DFT results

1. SrZrO3/SrZr0.75Sn0.25O3 on LaLuO3(001): a dielectric-dependent hybrid + SOC hole barrier from the first layer into the second 0.0415 eV, calculated first layer's gap 5.83 eV, calculated second layer's gap 6.01 eV
2. copper (110) [Fm-3m]/BaSiN$_2$ (010) [Cmce] junction: r2SCAN+rVV10 shortest distance across 3.04 Å, interface dipole 2.58 eV
3. gold (111) [Fm-3m]/nickel (111) [Fm-3m] junction: r2SCAN+rVV10 work of separation 3.00 J/m², shortest distance across 2.51 Å, contact potential 0.388 eV
4. P63mc GaN(10-10) on R-3 ZnPtF6(01-12): r2SCAN+rVV10 with HSE06 band edges valence offset (film less substrate) 1.64 eV, conduction offset (film less substrate) 0.572 eV